CuO (P4_2/mmc, #131), -2.4% uniaxial strain along [100], other dimensions held; HSE06; D(E) averaged from about 0.2 eV below to about 0.2 eV above E_F 0.365 states/eV per atom; average Fermi velocity 4.079 10⁵ m/s; strain energy per atom 3.996 meV atom⁻¹; axial stress under uniaxial loading (tensile positive) -5.069 GPa
Heusler AlRu2Ta (Fm-3m, #225); r²SCAN; D(E) averaged from about 0.2 eV below to about 0.2 eV above E_F 0.015 states/eV per atom
CGe3Pb2 (Imm2, #44); AM05; D(E) averaged from about 0.2 eV below to about 0.2 eV above E_F 0.369 states/eV per atom
CFe2Ga2Y (P4/mmm, #123), -1.5% biaxial strain in the (001) plane; optB88-vdW; D(E) averaged from about 0.2 eV below to about 0.2 eV above E_F 0.589 states/eV per atom; strain energy per atom 7.666 meV atom⁻¹; average of the two in-plane principal stresses (tension taken as positive) -6.079 GPa